When Ni on In's site in bixbyite In2O3 in Ia-3 (charge -1, spin 1, on the In site with 6 O at a mean 2.18 Å, about S6 symmetry, nucleus: In with 6 O at 2.15 to 2.23 Å, 3.3 Å from the atom with the most spin, mean of 6 alike) is calculated with HSE06 (remark: the isotropic part lacks core polarization), the smallest-magnitude principal value of the ¹¹⁵In hyperfine tensor is -10.5 MHz, the intermediate-magnitude principal value of the ¹¹⁵In hyperfine tensor is -10.8 MHz and the largest-magnitude principal value of the ¹¹⁵In hyperfine tensor is -11.5 MHz. When W on In's site next to a vacancy of Ga in InGaZnO4 in P2/m (Ga and Zn ordered in rows, charge +1, spin 1/2, on the In site with 6 O at a mean 2.19 Å, about C1 symmetry, nucleus: In with 6 O at 2.14 to 2.21 Å, 4.85 Å from the atom with the most spin) is calculated with HSE06 (remark: not fully relaxed; the isotropic part lacks core polarization), the smallest-magnitude principal value of the ¹¹⁵In hyperfine tensor is -1.16 MHz, the intermediate-magnitude principal value of the ¹¹⁵In hyperfine tensor is -1.51 MHz and the largest-magnitude principal value of the ¹¹⁵In hyperfine tensor is -1.58 MHz. We ran HSE06 on the point defect P_{i} in indium(III) phosphide (charge 0, spin 1/2, about Cs symmetry, nucleus: In with 4 P at 2.45 to 2.60 Å, 2.45 Å from the atom with the most spin) (remark: the isotropic part lacks core polarization) and found that its smallest-magnitude principal value of the ¹¹⁵In hyperfine tensor is -84.6 MHz, its intermediate-magnitude principal value of the ¹¹⁵In hyperfine tensor is -87.6 MHz and its largest-magnitude principal value of the ¹¹⁵In hyperfine tensor is -100 MHz.